{"compound": "Ti8FeCo3In4", "space_group": "P1", "system": "at 12 GPa", "method": "r2SCAN", "a-axis length [angstrom]": 6.003, "lattice parameter b [angstrom]": 6.210, "c lattice constant [angstrom]": 7.423, "D_calc [g/cm³]": 7.304, "avg. NN distance rNN [angstrom]": 2.406, "shortest center-to-vertex distance in the In coordination polyhedron [angstrom]": 2.628}
{"compound": "Co7Nb6 mu phase", "system": "at 20 GPa", "method": "PBEsol", "remark": "doubtful: two programs disagree under PBEsol", "magnetization M [μB/atom]": 0.00}
{"compound": "Ti3V3MoCo", "space_group": "Fmm2", "method": "HSE06", "remark": "doubtful: it includes the strain energy of another functional's geometry", "formation energy from the elements [eV atom⁻¹]": 0.09}
{"compound": "PtCe", "space_group": "Pm-3m", "method": "PBEsol", "remark": "without LO-TO splitting", "ω_max(Γ) [cm⁻¹]": 101}
{"compound": "Pt5Cr", "space_group": "P4/mmm", "system": "(001) in-plane biaxial strain of +1%, no out-of-plane cell relaxation", "method": "vdW-DF2", "DOS within ~0.2 eV of EF [states/eV per atom]": 1.614, "spin polarisation in the vicinity of the Fermi level [%]": 20.76}
{"compound": "GeSiC", "space_group": "P-3m1", "system": "-3.6% biaxial strain parallel to (0001)", "method": "r2SCAN+rVV10", "a-axis length [angstrom]": 2.936, "c lattice constant [angstrom]": 11.09, "D_calc [g/cm³]": 4.521, "avg. NN distance rNN [angstrom]": 1.877, "shortest center-to-vertex distance in the C coordination polyhedron [angstrom]": 1.816, "longest C–X distance (X = first-shell neighbor) [angstrom]": 1.999}
{"compound": "Cu3AlTe4", "space_group": "I-42m", "system": "+1% uniaxial strain along [001]", "method": "PBEsol", "DOS within ~0.2 eV of EF [states/eV per atom]": 0.582, "strain-induced change in total energy [meV atom⁻¹]": 0.143, "applied uniaxial stress (σ > 0 for tension) [GPa]": 0.233}
{"compound": "AsCl3", "space_group": "R-3", "system": "at 6 GPa", "method": "B1WC", "calculated band-gap energy [eV]": 4.22}
{"compound": "Pb3SnS4", "space_group": "Pmma", "method": "mBJ", "calculated band-gap energy [eV]": 0.86}
{"compound": "CaAl2Bi2", "space_group": "R-3m", "method": "PET-OMAD-S (machine-learned potential)", "average volume per atom [Å³/atom]": 29.8}
{"compound": "C4H5N3O2", "space_group": "P1", "method": "HSE06+D3", "calculated smallest direct gap [eV]": 3.388}
{"compound": "ZnPb4SeTe4", "space_group": "R3m", "method": "r2SCAN", "remark": "doubtful: this method may have relaxed the cell to another structure than the given one", "CBM effective mass [m_0]": 0.19}
{"compound": "Nb4MoGe3", "space_group": "I4/mcm", "method": "HSE06", "average volume per atom [Å³/atom]": 16.1}
{"compound": "C10H2Cl2O2S2", "space_group": "P21/c", "system": "at 6 GPa", "method": "PET-OMat-S+D3(BJ) (machine-learned potential)", "remark": "without LO-TO splitting", "ω_max(Γ) [cm⁻¹]": 3242}
{"compound": "NbWMo2", "space_group": "Fm-3m", "method": "MACE-MPA-0 (machine-learned potential)", "remark": "without LO-TO splitting", "ω_max(Γ) [cm⁻¹]": 237}
{"compound": "C3H12BN", "space_group": "R3m", "system": "at 3 GPa", "method": "SCAN+rVV10", "average volume per atom [Å³/atom]": 6.4}